First-principles data

Q: What does PET-MAD-S 1.6+D3(BJ) (machine-learned potential) give for rhombohedral ordered Sc0.5In0.5N [R3m]?
A: The Hill shear modulus is 47.58 GPa, the Young's modulus E in the Hill approximation is 128.1 GPa, the elastic tensor component C11 is 226.5 GPa, the elastic tensor component C12 is 106.3 GPa, the elastic tensor component C13 is 85.92 GPa and the elastic tensor component C33 is 237.5 GPa.

Task: estimate the r2SCAN+SOC result for orthorhombic HfPt2 [Cmcm] (on the lattice of TaPt2).
Answer: density of states N(E) averaged over approximately EF ± 0.2 eV 0.639 states/eV per atom

Q: What does r²SCAN give for tetragonal Cu2OSe [I-42d]?
A: The lowest optical phonon frequency at Γ (imaginary shown as negative) is 27.85 cm^-1.

Task: estimate the r²SCAN result for cubic Rb2HfBr6 [Fm-3m] (remark: doubtful).
Answer: electron effective mass m* 1.43 m_0

Task: estimate the r²SCAN result for Al7As4Sb3 [R3m].
Answer: ρ 3.954 g/cm³, avg. NN distance rNN 2.512 angstrom, a-axis length 4.166 angstrom, c 71.58 angstrom and average nearest-neighbor distance at the 4-coordinate As site 2.507 angstrom

Task: estimate the r²SCAN result for orthorhombic Ta2NbVN4 [Pmm2].
Answer: density of states N(E) averaged over approximately EF ± 0.2 eV 0.059 states/eV per atom

Q: What does GGA-PBEsol give for Fr2ZnF5 [P4/mmm] (+1% uniaxial strain along [110])?
A: The lowest optical phonon frequency at Γ (imaginary shown as negative) is 40.26 cm^-1.

Task: estimate the PET-MAD-S 1.6 (machine-learned potential) result for monoclinic ordered K3AgI0.5Br1.5 [C2].
Answer: K0 12 GPa

Q: What does GGA-PBEsol give for trigonal ordered Sc0.25Al0.75N [P3m1] (-1% biaxial strain in the (0001) plane)?
A: The strain energy per atom is 2.574 meV per atom and the average in-plane stress (σxx + σyy)/2 (tensile > 0) is -3.569 GPa.

Task: estimate the r²SCAN result for cubic ScCo3B [Pm-3m] (remark: without LO-TO splitting).
Answer: highest Γ-point phonon frequency 685 cm^-1

Task: estimate the SevenNet-0 (machine-learned potential) result for tetragonal Zr2CuZn [P4/mmm] (remark: doubtful: it relaxed to a cell whose proportions differ from the given one's by over 8%).
Answer: lowest optical phonon frequency at Γ (imaginary shown as negative) 93.60 cm^-1

Q: What does HSE06 give for CoO [P42/mmc] (on the lattice of CrO) (remark: doubtful)?
A: The lowest optical phonon frequency at Γ (imaginary shown as negative) is 162.0 cm^-1.